Simulation summary

TiCl<sub>4</sub>* + AlH<sub>2</sub>* -> AlH<sub>2</sub>Cl* + TiCl<sub>3</sub>* on γ-TiAl(110) with Al termination | optB88-vdW//rev-vdW-DF2 (remark: this method puts whole depositions too far uphill; a bond is so stretched that an adsorbate may be little more than its pieces) | surface reaction energy ΔE, each adsorbate in its own cell 0.03 eV
monoclinic HfO<sub>2</sub>(001) sandwiched between Ti<sub>3</sub>AlC(001) electrodes, Ti atom (bonded to 2 C at 2.02 Å, 1 O at 2.05 Å and 2 Al at 2.83 to 2.91 Å; bonded to the added O; 2.2 Å into the electrode from the electrode's outer plane) at interstitial O (4.1 Å into the electrode from the electrode's outer plane) in a stack | r²SCAN ΔSCF (remark: atoms' shifts narrowly missed their lab check; one small model of the interface; the stack's own moments are left out) | Ti 2p3/2 BE (vs. E<sub>F</sub>, calibrated to one measured line) 454.30 eV | Ti 2p binding energy shift with respect to the average peak position within the electrode without the defect 0.12 eV
orthorhombic ZrAu<sub>3</sub> [Pmmn, #59], in the setting with a < b | r²SCAN + Boltzmann transport (remark: this method missed its lab check) | electron mean free path λ along a at 295 K, from the ρλ product and the phonon-limited resistivity 5.31 nm | EMFP at 295 K, ∥ b (ρλ product / phonon-limited resistivity) 4.64 nm | c-axis electron mean free path at 295 K, ρλ/ρ<sub>ph</sub> 4.70 nm | a-axis electron mean free path at 295 K (current-weighted average) 5.68 nm | current-weighted average electronic mean free path in the b direction at 295 K 5.28 nm | current-weighted electron MFP along c at 295 K 5.16 nm
an O vacancy in a stack of amorphous Al2O3 between TaN(001) electrodes with 4.8 more O per nm², 2.0 Å from the electrode's outer plane at interface 1, at a site bonded to 2 Al + 1 Ta, 8.0×10¹³ per cm² | LAK (remark: one site in one model; includes another atom's leaving its site) | Bader charge transfer from defect to electrode, in electrons gained by the electrode 0.92
gas-phase dissociative electron attachment e⁻ + i-Si4H10 → Si(SiH3)3⁻ + H | ωB97M-V//ωB97X-D3(BJ) (remark: not checked against measurements) | thermochemical threshold at 0 K 1.05 eV
perovskite compound BaZrO<sub>3</sub>, (110) film at -2% biaxial strain, space group Imma, pseudocubic axes a ≤ b | r²SCAN+rVV10 (remark: this method missed its lab check; r2SCAN+rVV10 missed a lab check of how strain shifts anatase's soft mode) | soft-mode frequency ω<sub>s</sub> in the a direction 130 cm⁻¹ | frequency of the soft mode polarized along b 130 cm⁻¹ | wavenumber of the soft transverse optical phonon polarised along c 133 cm⁻¹ | ratio of the soft-mode dielectric strength to the ionic permittivity along a 0.18 | soft-mode dielectric strength normalised to the sum over all polar phonons (E ∥ b) 0.15 | c-axis soft-mode contribution normalized to the c-axis ionic dielectric constant 0.36
gas-phase ion-pair formation e⁻ + InMeBr → InMe⁺ + Br⁻ + e⁻ | CCSD(T)//ωB97X-D3(BJ) (remark: not checked against measurements) | thermochemical threshold at 0 K 6.33 eV
sinoite (disilicon dinitride oxide), Cu substitutional on Si, charge state -2, total spin 1/2, approximate point group C1 | PBEsol on HSE06 geometries | total spin population on the Cu atoms 0.58 electrons | total spin population on the N atoms 0.29 electrons | total spin population on the O atoms 0.10 electrons | total spin population on the Si atoms 0.03 electrons
AlN(0001), with NH2 on three in four of the top Al atoms and NH3 on the rest, carrying the product of N-H* + RuO4 → N-RuO3(OH)*, reaction RuO3(OH)* + H2 → RuHO2(OH)2*, supercell area of 1.00 nm² | rev-vdW-DF2//r²SCAN+rVV10 (remark: not checked against measurements; the polar slab has an unscreened field; the reference surface relaxed to a lower form; the surface rearranged as it relaxed) | E<sub>TS</sub> − E(separated reactants) 2.02 eV | highest energy barrier from a minimum lying on the path itself 2.08 eV
SiO<sub>2</sub> film on the Si(001) substrate, Si atom (bonded to 3 O at 1.61 to 1.63 Å and 1 S at 2.12 Å; bonded to the added S; 3.2 Å into the amorphous SiO2 from the interface) at a Si dangling bond (backed by three O) with added SH (charge 0; 3.3 Å into the amorphous SiO2 from the interface) in a stack | r²SCAN ΔSCF on HSE06 geometries (remark: atoms' shifts narrowly missed their lab check; one small model of the interface; the frozen core made Si's shifts 12% too large in test molecules) | Si 2p BE shift vs. the same atom without the defect 0.42 eV
pristine (0001) facet of β-phase Si<sub>3</sub>N<sub>4</sub>, surface N atom (bonded to 2 Si, and to Si of the adsorbate; 0.1 Å below the adsorbate-free surface's top heavy atom) beside reacted SiMe3(NMe2) (split into C4H11NSi (on N and Si), H (on N) and CH3 (on Si)), adsorption density 0.67 nm⁻² | PBEsol ΔSCF on r²SCAN+rVV10 geometries (remark: its lab check passed, but had no case like this; the surface is metastable, as it has a lower form; other products may be lower) | nitrogen 1s ionisation energy referred to the adsorbate-free surface's vacuum level after calibration against a single measured line 403.56 eV | N 1s relative binding energy (substrate line set to zero) 0.75 eV
Al(acac)I2 adsorbed on Al-terminated θ-CuAl2(001), acac: acetylacetonate | rev-vdW-DF2 (remark: this method missed its lab check; an adsorbate has partly split) | adsorption energy E<sub>ads</sub> (negative = bound) -2.28 eV | formation energy with Al(s), CH<sub>4</sub>(g), H<sub>2</sub>O(g), HI(g) and H<sub>2</sub>(g) as reference species -0.87 eV